1. (101)-oriented alpha-cristobalite SiO$_2$ with 4.9 Q3 Si-OH surface sites per nm², band of the bend of OH bonded to Si (mixed with the Si-O stretch of OH bonded to Si; the lower in wavenumber of 2 such; 3 modes per cell) at the reacting site before the step O-H* + SiH3(NiPr2) → O-SiH3* + HNiPr2, lateral cell size 1.6 nm²: DFT (PBEsol) (remark: not checked against measurements) IR band intensity per simulation cell (electric field along the surface normal) 180 km/mol